Computed values

Q: What does PET-OMAD-S (machine-learned potential) give for chalcopyrite magnesium silicon arsenide?
A: The min. optical phonon freq. at Γ (imag. as negative) is 66.04 cm^-1.